dmap adsorbed on Al-terminated NiAl(100), dmap: 1-dimethylamino-2-propoxide by rev-vdW-DF2 → minimum adsorbate–surface O–Al distance 1.92 Å, minimum adsorbate–surface N–Al distance 2.23 Å, C-C bond length of the adsorbed species 1.52 Å, adsorbate C–O bond length 1.44 Å, length of the longest C-N bond within the adsorbed species 1.50 Å
adsorbed RuO4 on bare Al(111), coverage 0.91 per nm², intact by rev-vdW-DF2 (remark: at best metastable, as a reacted form is lower in r2SCAN+rVV10) → shortest O-Al bond length between adsorbate and surface 1.75 Å
CF3C(O)CC(CF3)O adsorbed on Al/Cu-terminated η2-CuAl(001) (axes b < c < a) by rev-vdW-DF2 → minimum adsorbate–surface O–Al distance 1.80 Å, minimum adsorbate–surface C–Al distance 2.10 Å, length of the longest O-C bond within the adsorbed species 1.32 Å, maximum C–C bond distance in the adsorbate 1.54 Å, length of the longest C-F bond within the adsorbed species 1.37 Å